Q: What does r2SCAN+rVV10 give for a monoclinic GaCu2Te3(33-1) slab in Cc?
A: The E_surf is 0.58 J/m^2.

Q: What does r²SCAN give for CdZn3Se4 in P-43m (remark: no self-trapped carrier was found)?
A: The self-trapping energy EST of a hole is 0.00 eV.